Compound & Symmetry & Case & Functional & Broken-bond fraction of the ideal bulk-truncated structure (bulk bonds ≤ 3 Å) [%] & Share of atoms with fewer nearest neighbours than in the bulk (ideal cut) [%] \\
\hline
trigonal Cu2Al3 & P-3m1, no. 164 & suspended 0.62 nm diameter [10-10]-oriented nanowire, Al9Cu6 per period, 15 atoms in total & DFT-r2SCAN & 35 & 93 \\